DFT results

## amorphous phase of InGaZnO4 (270 K/ps quench), O atom (bonded to 1 In, 1 Ga and 1 Zn at 1.82 to 2.02 Å), defect-free, melt-quenched sample 6
r2SCAN results
remark: such values missed their lab check; a learned potential made the glass
¹⁷O quadrupolar coupling constant C_Q: 5.57 MHz
electric-field-gradient (EFG) asymmetry η: 0.23